DFT results

When rhombohedral rubidium lead trichloride (R3c, rhombohedral) is calculated with HSE, the calculated VBM–CBM gap is 3.7 eV.

We ran G₀W₀@r2SCAN on ZnTe (F-43m) (start: r²SCAN) and found that its minimum direct G0W0 band gap (r2SCAN starting point) is 2.65 eV and its difference between the direct and fundamental band gaps (G0W0 from r2SCAN) is 0.00 eV. In the lab, it shows a band gap of 2.26 eV (bulk).